Computed values

4H-SiC, N in an interstitial position, 4H host, 1×10²⁰ defects per cm³ in charge state -1, scattering by free electrons and holes omitted by PBEsol (partly with r2SCAN force constants) + T-matrix and Boltzmann transport (remark: the same calculation in r2SCAN missed its lab check on dopants that give free carriers; the defect's scattering is probably a little low; from a small supercell, whose images affect the defect strongly) => average phonon-defect relaxation rate 1/τ at 2 THz, force-constant change only 1.4 ns⁻¹, average phonon-defect relaxation rate 1/τ at 3 THz, force-constant change only 14 ns⁻¹, average phonon-defect relaxation rate 1/τ at 4 THz, force-constant change only 160 ns⁻¹, average phonon-defect relaxation rate 1/τ at 6 THz, force-constant change only 58 ns⁻¹, average phonon-defect relaxation rate 1/τ at 8 THz, force-constant change only 81 ns⁻¹, average phonon-defect relaxation rate 1/τ at 12 THz, force-constant change only 90 ns⁻¹
AlSb (F$\bar{4}$3m), W-on-Al substitution, 1 × 10^20 defects per cm^3, each with charge +1 and 2 unpaired electrons, no phonon scattering by free carriers by PBEsol (partly with r2SCAN force constants) + T-matrix and Boltzmann transport (remark: the same calculation in r2SCAN missed its lab check on dopants that give free carriers; the defect's scattering is probably a little low; leaves out scattering by the defect's spin or reorientation) => average phonon-defect relaxation rate 1/τ at 0.5 THz, force-constant change only 0.071 ns⁻¹, average phonon-defect relaxation rate 1/τ at 1 THz, force-constant change only 1.6 ns⁻¹, average phonon-defect relaxation rate 1/τ at 1.5 THz, force-constant change only 21 ns⁻¹, average phonon-defect relaxation rate 1/τ at 2 THz, force-constant change only 32 ns⁻¹, average phonon-defect relaxation rate 1/τ at 3 THz, force-constant change only 15 ns⁻¹